Computed values

PrP<sub>5</sub> in P2<sub>1</sub>/m, monoclinic, 600 K by r²SCAN → phonon frequency below which 50% of the heat is carried for a grain size of 100 nm 67 cm⁻¹, phonon frequency below which 90% of the heat is carried for a grain size of 100 nm 160 cm⁻¹
BaGa<sub>2</sub>Ge<sub>2</sub>O<sub>8</sub> in P2<sub>1</sub>/c, monoclinic, 600 K by r²SCAN → phonon frequency below which 50% of the heat is carried for a grain size of 100 nm 39 cm⁻¹, phonon frequency below which 90% of the heat is carried for a grain size of 100 nm 165 cm⁻¹
Eu<sub>2</sub>FeH<sub>6</sub> in Fm-3m, cubic, 300 K by r²SCAN → phonon frequency below which 50% of the heat is carried for a grain size of 100 nm 65 cm⁻¹, phonon frequency below which 90% of the heat is carried for a grain size of 100 nm 105 cm⁻¹
YCuO<sub>3</sub> in Pnma, orthorhombic, 600 K by r²SCAN → phonon frequency below which 50% of the heat is carried for a grain size of 100 nm 98 cm⁻¹, phonon frequency below which 90% of the heat is carried for a grain size of 100 nm 303 cm⁻¹